We ran RPBE on r²SCAN geometries on Ti_i diffusion in tetragonal Si2 W1 (I4/mmm) (remark: not checked against measurements; may not be converged with the cell's size) and found that its solution energy at the highest saddle (against bulk Ti) is 7.36 eV.